Within r2SCAN+rVV10, Ba2Pd3AuBi4 (space group P-4m2) is found to have an avg. Bader charge (Ba) of 1.30 e, an avg. Bader charge (Pd) of -0.63 e, an avg. Bader charge (Au) of -0.69 e and an avg. Bader charge (Bi) of 0.00 e. Within r2SCAN, the 99Ru Mössbauer resonance in ZrRu4Al3 (space group P4/mmm, #123) is found to have an isomer shift (IS) at the Ru site relative to Ru metal of -0.36 mm/s, a Ru Mössbauer quadrupole coupling constant e²qQ of -0.06 mm/s, an electric field gradient V_zz at Ru of -0.75 ×10²¹ V/m² and an asymmetry parameter of the electric field gradient at Ru of 0.57. Hf4RhIr3 (space group I4/mmm, #139) was studied in r2SCAN, where its Hf–Ir nearest-neighbor distance equals 2.71 angstrom and its Hf–Rh nearest-neighbor distance equals 2.83 angstrom. Ge(BF4)2 (space group C2/m, #12) was studied in r2SCAN+rVV10, where its volume per atom equals 10.9 Å³ per atom.